compound	symmetry	system	theory	result
rhombohedral Co-Pd-Ni compound CoPd₂Ni₅	R3m	Ag_Ni defect (site 4 of 5), 5% Ag doping	DFT-PBEsol	unit-cell parameter a 2.577 Å; lattice constant c 49.36 Å; mean distance between the dopant and its 12 nearest neighbours 2.601 Å; per-atom volume change ΔV/V0 1.631 %
hexagonal Tl₃CO₃F	P6₃/m	Hg_Tl defect, 1 of 12 replaced	DFT-PBEsol	unit-cell parameter a 7.471 Å; lattice constant c 5.949 Å; mean distance between the dopant and its 8 nearest neighbours 3.010 Å; per-atom volume change ΔV/V0 -0.212 %
orthorhombic Ga₂BAs₂Sb(100) surface	Imm2	9.7 Å thick	DFT-HSE06	nearest-neighbor distance averaged over all atoms 2.227 Å; extent of the slab's atomic coordinates along the surface normal 8.266 Å; shortest interatomic contact 2.021 Å
rhombohedral Ti-Mo compound Ti₄Mo₃	R3̄m	-	DFT-PBEsol	elastic constant C33 212.2 GPa; elastic constant C44 49.77 GPa; Poisson's ratio (Voigt–Reuss–Hill average) 0.392; polycrystalline longitudinal sound velocity 5.631 km s⁻¹; transverse acoustic velocity vT in polycrystalline form 2.378 km s⁻¹; Debye temperature from elastic constants 320.5 K